DFT results

At the DD-PBE0 on HSE06 geometries level, the C_{B}-C_{N} associate in h-BN in P63/mmc (at the measured lattice, charge -1, spin 1/2, about C2v symmetry, nucleus: B with 2 N at 1.46 to 1.47 Å and 1 C at 1.48 Å, 2.51 Å from the atom with the most spin, mean of 2 alike) shows a ¹¹B isotropic HFCC of 5.96 MHz, a b(¹¹B) (A∥ = a + 2b) of 4.47 MHz, a C_Q(¹¹B) of 3.46 MHz and a Voronoi atomic spin population ρ of 0.071 electrons.